Computed values

crystal & space group & theory & mixing enthalpy with respect to Cm Sr4MgZnSb4 and Cm Sr4MgZnAs4 [meV atom⁻¹] \\
\hline
monoclinic As2 Mg1 Sb2 Sr4 Zn1 & Cm, monoclinic & HSE06 & 1.704 \\